{"formula": "splitting of surface-bound HI into hydrogen and iodine adatoms on the (0001) face of ruthenium precovered with 6.9 chlorine atoms per square nanometer", "case": "1.02 nm² cell", "xc": "harmonic transition-state theory on rev-vdW-DF2", "remark": "this method missed its lab check on clean surfaces' barriers; any barrier to entering the layer is left out", "log10 of the reaction probability per collision from the gas (300 °C, if the layer doesn't block it)": -1.1}